{"compound": "V₆WGe", "space_group": "Pm3̄, no. 200", "method": "PBEsol+DMFT", "maximum dynamically screened moment of a d shell in the paramagnetic state [μ_B]": 0.186, "largest instantaneous d-shell moment m_inst [μ_B]": 1.871, "quasiparticle mass enhancement": 1.233}
{"compound": "ScTiCu₄SiAl", "space_group": "P4/mmm, no. 123", "method": "LAK", "electronic density of states near the Fermi level (within about 0.2 eV) [states/eV per atom]": 0.337}
{"compound": "Ga₄PAs₂Sb", "space_group": "I4̄, no. 82", "method": "PET-OMAD-S (machine-learned potential)", "shear modulus (VRH average) [GPa]": 38.48, "VRH Young's modulus [GPa]": 95.77, "single-crystal elastic constant C11 [GPa]": 97.90, "single-crystal elastic constant C12 [GPa]": 45.34, "single-crystal elastic constant C13 [GPa]": 44.58, "single-crystal elastic constant C33 [GPa]": 97.17}
{"compound": "AuInSn", "space_group": "P2/m, no. 10", "method": "BEEF-vdW", "electronic density of states near the Fermi level (within about 0.2 eV) [states/eV per atom]": 0.410}
{"compound": "PtPdSe₄", "space_group": "C2/m, no. 12", "system": "biaxially strained by -1.5% in the (100) plane", "method": "r2SCAN+D3(BJ)", "distance from Pt to its farthest first-shell neighbor [Å]": 2.506, "ε_⊥ (normal to the (100) plane) [%]": 2.732}
{"compound": "TaVCo₆", "space_group": "Cmmm, no. 65", "method": "PBEsol", "remark": "without LO-TO splitting", "ω_max(Γ) [1/cm]": 274}
{"compound": "InAl5", "space_group": "P4/mmm", "method": "optB88-vdW", "mean atomic volume [Å³ per atom]": 18.6}
{"compound": "Ba2WMoO8", "space_group": "I-4", "method": "PBEsol", "calculated bandgap [eV]": 4.15}
{"compound": "Zr₂GaO", "space_group": "Cm, no. 8", "method": "HISS", "calculated bandgap [eV]": 0.00}
{"compound": "Ta₂Mn₂Ir₃Rh", "space_group": "Fmmm, no. 69", "method": "PET-OMat-S (machine-learned potential)", "mean atomic volume [Å³ per atom]": 14.7}
{"compound": "Zn₄SSe₂Te", "space_group": "Pmm2, no. 25", "method": "Stillinger-Weber (force field)", "bulk modulus [GPa]": 83}
{"compound": "NbRuIr₂", "space_group": "P4/mmm, no. 123", "method": "r2SCAN", "lattice parameter along the a axis [Å]": 3.881, "unit-cell parameter c [Å]": 3.905, "calculated density [g cm⁻³]": 16.33, "mean nearest-neighbor separation [Å]": 2.744}
{"compound": "TiNbMoRu", "space_group": "F4̄3m, no. 216", "method": "r2SCAN", "heat of formation [eV/atom]": -0.39}
{"compound": "W₂AgRh", "space_group": "Pmm2, no. 25", "system": "with the lattice vectors of W₂IrRh", "method": "PBEsol", "electronic density of states near the Fermi level (within about 0.2 eV) [states/eV per atom]": 0.653, "mean Fermi speed [10⁵ m/s]": 4.065, "ħω_p (directional average) [eV]": 4.928, "mean ρ_0 × λ over crystal directions [10⁻¹⁶ Ω m²]": 9.800}
{"compound": "TaAg₂Cu₃", "space_group": "P4mm, no. 99", "method": "optB88-vdW", "heat of formation [eV/atom]": 0.14}
{"compound": "InAu₅Al", "space_group": "P4/mmm, no. 123", "method": "r2SCAN+SOC", "heat of formation [eV/atom]": -0.23}
{"compound": "Ti₄CuGaN₂", "space_group": "P6̄m2, no. 187", "method": "r2SCAN+D3(BJ)-ATM+SOC", "electronic density of states near the Fermi level (within about 0.2 eV) [states/eV per atom]": 0.506}
{"compound": "Cu₂CdSiSeTe₃", "space_group": "Cm, no. 8", "system": "uniaxial strain ∥ [100]: -3%", "method": "PBEsol", "lowest ω_opt(Γ) (< 0 if imaginary) [1/cm]": 41.29}
{"compound": "Sn₃TeSe₈", "space_group": "R3̄m, no. 166", "method": "HSE06", "remark": "doubtful", "calculated minimum direct energy gap [eV]": 1.187}
{"compound": "InGaAlP₃", "space_group": "P3m1, no. 156", "system": "biaxially strained by +0.5% in the (0001) plane", "method": "HSE06", "calculated minimum direct energy gap [eV]": 1.948}
{"compound": "Sc₄Ag₄AlGa₃", "space_group": "Imm2, no. 44", "method": "MACE-MPA-0 (machine-learned potential)", "heat of formation [eV/atom]": -0.43}
{"compound": "PbGaAlS₄", "space_group": "P4/nbm, no. 125", "method": "PBEsol", "bulk modulus [GPa]": 43}
{"compound": "Ga₂S₂Se", "space_group": "I4₁md, no. 109", "method": "PBEsol", "shear modulus (VRH average) [GPa]": 19.54, "VRH Young's modulus [GPa]": 47.82, "single-crystal elastic constant C11 [GPa]": 68.80, "single-crystal elastic constant C12 [GPa]": 12.77, "single-crystal elastic constant C13 [GPa]": 12.26, "single-crystal elastic constant C33 [GPa]": 49.94}
{"compound": "ScAgO₂", "space_group": "P6₃/mmc, no. 194", "system": "biaxially strained by +0.5% in the (0001) plane", "method": "vdW-DF-cx", "mean atomic volume [Å³ per atom]": 13.8}
{"compound": "Mg₄VO₅", "space_group": "I4/m, no. 87", "method": "r2SCAN", "remark": "not the ground state", "electron effective mass m* [m0]": 0.37}
{"compound": "In5AsSb4", "space_group": "Imm2", "method": "PBEsol", "remark": "without LO-TO splitting", "ω_max(Γ) [1/cm]": 205}
{"compound": "In₄GaN₂Sb₃", "space_group": "R3m, no. 160", "method": "r2SCAN", "calculated density [g cm⁻³]": 6.061, "mean nearest-neighbor separation [Å]": 2.423, "lattice parameter along the a axis [Å]": 4.110, "unit-cell parameter c [Å]": 51.82, "average of the 4 shortest interatomic distances from the N site [Å]": 2.353}
{"compound": "K₂TaNbO₆", "space_group": "Imm2, no. 44", "method": "OFR2", "mean atomic volume [Å³ per atom]": 12.8}
{"compound": "Tl₂CdGeS₄", "space_group": "I4̄2m, no. 121", "method": "PET-MAD-S 1.6 (machine-learned potential)", "remark": "without LO-TO splitting", "ω_max(Γ) [1/cm]": 370}
{"compound": "CsK₂Au₃Bi₂", "space_group": "R3̄m, no. 166", "method": "r2SCAN", "calculated density [g cm⁻³]": 7.621, "mean nearest-neighbor separation [Å]": 3.093, "lattice parameter along the a axis [Å]": 6.423, "unit-cell parameter c [Å]": 22.32, "average of the 14 shortest interatomic distances from the K site [Å]": 3.770}
{"compound": "HoCo₃B₂", "space_group": "P6/mmm, no. 191", "system": "uniaxial strain ∥ [112̄0]: +3%", "method": "HSE06", "remark": "doubtful", "electronic density of states near the Fermi level (within about 0.2 eV) [states/eV per atom]": 0.164, "spin polarization P close to the Fermi level [%]": 9.12}
{"compound": "CaLaCu₄", "space_group": "Imm2, no. 44", "method": "HSE06", "calculated bandgap [eV]": 0.00}